DFT results

crystal & space group & method & ΔE_f [eV/atom] \\
\hline
CaW4Ru45Os6 & P-6m2 & r2SCAN & 0.0 \\